With r2SCAN + Landauer transport, we obtain for Mg at the Σ3 [1-10] symmetric tilt grain boundary with (111) boundary plane in bcc Mo (substituted for Mo, areal solute concentration 2.91 atoms/nm²) (remark: this method missed its lab check on pure metals' clean boundaries; the functionals differ widely on the added resistance; may not be converged) a specific resistance added to the clean boundary's of 0.135 fΩ m², a specific resistance of 0.921 fΩ m², a mean electron reflection probability of 52.7 % and a Landauer conductance per area of 0.5721 ×10¹⁵ S/m².

Calculations on a Zn atom (bonded to 5 O; 2.29 Å from the defect) at interstitial H (charge +1; as a hydroxyl; nearest metals Zn at 2.3 Å, Ga at 2.5 Å, Zn at 2.6 Å, Ga at 2.7 Å and Zn at 3.4 Å) in InGaZnO<sub>4</sub> in the amorphous phase with HSE06 on r2SCAN geometries (remark: such values missed their lab check; a learned potential made the glass) yield a quadrupole coupling C_Q of ⁶⁷Zn of 14.2 MHz.

Calculations on a surface O atom (bonded to Si; accepting an H bond from N, accepting an H bond from O; 0.1 Å below the adsorbate-free surface's top heavy atom) beside reacted NEt3 (turned into C6H16N (with H from the slab, with no bond to the surface)) on OH-terminated amorphous SiO<sub>2</sub> (4.1 OH nm⁻²) (surface coverage 0.69 nm⁻²) with r2SCAN ΔSCF on r2SCAN+rVV10 geometries (remark: its lab check passed, but had no case like this; one small patch, and a learned potential made the glass; the surface is metastable, as it has a lower form; other products may be lower) yield a core-level O 1s binding energy (from the vacuum level of the adsorbate-free surface, calibrated to one measured line) of 535.87 eV, a core-level O 1s binding-energy shift (relative to the substrate's own line) of -2.34 eV, an initial-state part of the O 1s shift (relative to the substrate's own line) of -1.97 eV and a final-state (screening) part of the O 1s shift (relative to the substrate's own line) of -0.37 eV.

With r2SCAN+rVV10, we obtain for the band of the scissor of SiH2 bonded to C and Ge (one mode per cell) at the reacting site after the step SiH3CH3(g) → SiH2CH3* + H* (at two bonded surface atoms (bare Ge and bare Ge)) on Ge(110) slab with H atoms on the remaining surface sites (slab model with a cell area of 1.4 nm²) (remark: the product may have lower forms) a harmonic wavenumber of 935 cm-1 and a harmonic wavenumber with D in place of H of 686 cm-1.